Simulation summary

r2SCAN+rVV10 predicts that C10H8N8Pt (space group C2/c) has an electron band mass of 28.00 m0.